## titanium tin sulfide TiSnS4 in P2221, 2 + 2 superlattice
GGA-PBEsol results
volume: 25 Å³/atom

## intermetallic Zr3Cu2In in P4/mmm
PET-MAD-S 1.6 (machine-learned potential) results
energy of formation: -0.2 eV/atom

## intermetallic LaCoGa2Bi in P4/mmm
HSE results
elastic constant C33: 125.3 GPa
elastic constant C44: 22.62 GPa
Poisson's ratio (Hill average): 0.328
longitudinal speed of sound in a polycrystal: 3.711 km/s
transverse speed of sound in a polycrystal: 1.877 km/s
elastic Debye temperature: 221.7 K

## barium tantalum niobium oxide Ba2TaNbO6 in Pmma, 2 + 2 superlattice
MACE-MPA-0 (machine-learned potential) results
energy of formation: -3.0 eV/atom

## yttrium nitride Y2N in P63mc
GGA-PBEsol results
energy of formation: -1.2 eV/atom

## intermetallic MnFeIr4Co2 in Pmmm, 1 + 1 superlattice
GGA-PBEsol results
density of states within about 0.4 eV of the Fermi level: 1.212 states/eV per atom
spin polarisation near the Fermi level: 21.61 %
largest spin moment on one atom: 2.285 μB
orbital moment of the most magnetic element: 0.051 μB
shear modulus (Hill average): 186.9 GPa
Young's modulus (Hill average): 464.0 GPa

## rubidium lanthanum sulfide RbLaS2 in R-3m
PBEsol+SOC results
mean electron mass: 0.64 m_e

## Ba2Cu3 in R-3m
TM results
density of states within about 0.4 eV of the Fermi level: 0.548 states/eV per atom

## FePtNiCu in I-4m2
EAM (force field) results
volume: 12 Å³/atom

## CrTi2HfN4 in Cm
WC results
net moment: 0.1 μB/atom

## SnPbSb2O4Cl2 in Amm2
LAK results
energy of formation: -1.6 eV/atom

## ordered TaMo1.5W1.5 in Pmmm, 1 + 1 superlattice
GGA-PBEsol results
density of states within about 0.4 eV of the Fermi level: 0.447 states/eV per atom

## Pd2TeSeS2 in P21, 4 + 4 superlattice
GGA-PBEsol results
mean distance from Se to its 3 nearest neighbours: 2.388 Å
mean distance from Te to its 3 nearest neighbours: 2.528 Å

## intermetallic Co2Ni in Pnma
EAM (force field) results
volume: 11 Å³/atom

## Co2Ir2Rh in P4/m, 1 + 1 superlattice
MS-B86bl results
remark: doubtful: it includes the strain energy of another functional's geometry
energy of formation: 0.1 eV/atom

## intermetallic Eu2Ir3Pt in R-3m
GGA-PBEsol results
net moment: 2.2 μB/atom